Simulation summary

Crystal	System	Functional	Remark	Result
SiO2(101) (α-cristobalite, NH2 coverage 4.9 nm⁻²)	reaction Mo(CO)6 → MoC6O6(NH2)* (in which the surface's Si-N bond parts, with what it took from the surface in brackets), 1.63 nm² cell, gas at 10 Pa	transition-state theory on HSE06-D3(BJ)//r2SCAN+rVV10	r2SCAN+rVV10 missed its lab check on sticking probabilities; the product can fall back, so it assumes a further step that takes 1 s; the slab has a lower form; the surface is metastable, as it has a lower form; with estimated vibrations	log10 of the net turnover frequency in s⁻¹ at 150 °C, neglecting competing reactions -12.0; log10 of the net turnover frequency in s⁻¹ at 250 °C, neglecting competing reactions -9.7; log10 of the net turnover frequency in s⁻¹ at 350 °C, neglecting competing reactions -9.1; log10 of the net turnover frequency in s⁻¹ at 450 °C, neglecting competing reactions -9.6
bare W(110)	H2O adsorbed on a full inhibitor layer of octylphosphonic acid (bound by OctPO3H2 → PC8H18O3* + ½ H2; 5.4 per nm²), 1.48 nm² cell	RPBE//r2SCAN+rVV10	r2SCAN+rVV10 missed its lab check on layers' densities and losses	molecular ΔE_ads (negative for binding) 0.50 eV
bare copper(110)	bis(ethylcyclopentadienyl)ruthenium adsorbed, 1.08 nm² cell	r2SCAN+rVV10	crowded by its periodic images	shortest C–Cu distance between the molecule and the surface (C in the molecule, Cu in the surface) 2.32 Å; Bader net charge of the adsorbate -0.02 e
bare ruthenium(0001)	reaction Hf(NMe2)4 → C8H23HfN4* + H* (by C-H scission; Hf(NMe2)4 = tetrakis(dimethylamido)hafnium) at a full inhibitor layer of pentanenitrile (bound by BuCN → C5H8N* + ½ H2; 2.5 per nm²), 1.57 nm² cell	optB88-vdW//r2SCAN+rVV10	not checked against measurements	transition-state energy relative to the separated reactants -0.32 eV; reaction barrier from the adsorbed state 0.68 eV; ΔE_TS, inhibited minus uninhibited surface, each at its best site 2.40 eV; reaction energy from the separated reactants to the adsorbed products -0.75 eV
TiN(100) (clean surface)	reaction [C6H6N]* + Ru(cymene)(chd) → [C6H6N]Ru(cymene)* + chd (Ru(cymene)(chd) = (1,3-cyclohexadiene)(p-cymene)ruthenium) at a full inhibitor layer of aniline (bound by aniline → C6H6N* + ½ H2; 4.5 per nm²), 1.78 nm² cell, gas at 10 Pa	transition-state theory on rev-vdW-DF2//r2SCAN+rVV10	not checked against measurements; from a constrained structure, not a true saddle; the final products' energy is unknown; with estimated vibrations	log10 of the net turnover frequency in s⁻¹ at 150 °C, neglecting competing reactions -74.9; log10 of the net turnover frequency in s⁻¹ at 250 °C, neglecting competing reactions -61.1; log10 of the net turnover frequency in s⁻¹ at 350 °C, neglecting competing reactions -51.6
bare amorphous HfO2	bis(cyclopentadienyl)ruthenium adsorbed, 1.19 nm² cell, gas at 10 Pa	transition-state theory on ωB97M-V//r2SCAN+rVV10	not checked against measurements; one patch of a glass that a learned potential made	log10 θ_mol,eq (fractional, non-reactive) at 250 °C -1.7
bare molybdenum(110)	reaction [C3H4F3S]* + MoO2Cl2 → Cl* + [C3H4F3S]MoO2Cl at a full inhibitor layer of CF3C2H4SH (bound by CF3C2H4SH → C3H4SF3* + ½ H2; 5.9 per nm²), 1.54 nm² cell	optB88-vdW//r2SCAN+rVV10	not checked against measurements; the top may be a constrained point on the way into the layer	transition-state energy relative to the separated reactants 3.26 eV